First-principles data

Task: estimate the r2SCAN+rVV10 result for hexagonal Re(0001) on top of orthorhombic Sr3GeO(100).
Answer: shortest nearest-neighbour distance across the interface 2.62 Å and interface dipole potential step ΔV 3.04 eV

Q: What does r2SCAN+rVV10 with HSE06 band edges give for the orthorhombic LaYO3(100)/cubic CdS(110) interface?
A: The valence band step from CdS to LaYO3 is -0.660 eV and the conduction band step from CdS to LaYO3 is 3.59 eV.

Task: estimate the r2SCAN+rVV10 result for high-temperature BaSiO3(001) on top of monoclinic ZrO2(110).
Answer: interface separation energy 1.26 J/m^2, shortest nearest-neighbour distance across the interface 2.19 Å and interface dipole potential step ΔV -1.68 eV

Task: estimate the r2SCAN+rVV10 result for Im-3m K(110) on Im-3m W(110).
Answer: interface separation energy 1.12 J/m^2, shortest nearest-neighbour distance across the interface 3.22 Å and contact potential difference (CPD) -2.58 eV

Task: estimate the r2SCAN+rVV10 with HSE06 band edges result for the SrFI/PdS2 vdW heterojunction (remark: this method failed a lab check: barrier for holes).
Answer: valence band step from SrFI to PdS2 1.03 eV

Task: estimate the r2SCAN+rVV10 with HSE06 band edges result for the monoclinic PaCl5(11-1)/α-CaF2(111) interface.
Answer: valence band step from CaF2 to PaCl5 2.25 eV and conduction band step from CaF2 to PaCl5 -3.74 eV

Task: estimate the r2SCAN+rVV10 result for Pm-3n Mo3Si(111) on Fm-3m Cu(111), fit 2.
Answer: interface separation energy 3.60 J/m^2, shortest nearest-neighbour distance across the interface 2.53 Å and contact potential difference (CPD) -0.754 eV

Task: estimate the r2SCAN+rVV10 with HSE06 band edges result for the cubic BP(111)A/hexagonal ZnO(0001)B interface, coincidence cell 2.
Answer: valence band step from ZnO to BP 2.30 eV and conduction band step from ZnO to BP 1.73 eV

Task: estimate the DFT (r2SCAN) result for orthorhombic Y3AlO6 (Cmc2_1).
Answer: G-modulus 71 GPa and modulus of elasticity in tension 184 GPa

Task: estimate the r2SCAN+rVV10 with HSE06 band edges result for the MgAl2Se4/Mo0.75W0.25Te2 vdW heterojunction (remark: this method failed a lab check: barrier for holes).
Answer: valence band step from MgAl2Se4 to Mo0.75W0.25Te2 0.393 eV

Task: estimate the r2SCAN+rVV10 with HSE06 band edges result for the orthorhombic Bi2MoO6(100)/hexagonal ZnO(11-20) interface, coincidence cell 2.
Answer: valence band step from ZnO to Bi2MoO6 -0.178 eV and conduction band step from ZnO to Bi2MoO6 0.346 eV

Task: estimate the r2SCAN+rVV10 result for orthorhombic ZnAs(100) on top of NaCl-type TmN(100).
Answer: interface separation energy 0.743 J/m^2, shortest nearest-neighbour distance across the interface 1.97 Å and interface dipole potential step ΔV 1.35 eV